Simulation summary

gadolinium scandate (GdScO3) (#62), (100) facet, 11.5 Å film / HSE06 hybrid DFT / ionization potential 6.73 eV
quartz-type germanium oxide, (0001) facet, 9.6 Å film / DFT-LDA / ionization potential 8.58 eV
InAl2N2P (#156), (11-20) facet, 3.5 Å film / r2SCAN meta-GGA / ionization potential 5.91 eV
PbSiC2 (#156), (11-20) facet, 3.4 Å film / PBE+D3(BJ) / ionization potential 4.98 eV